Task: estimate the DFT (PBEsol) result for Hf4Zr2FeAs2 [Amm2] (-1% uniaxial strain along [010]).
Answer: V/N 18.3 Å³/atom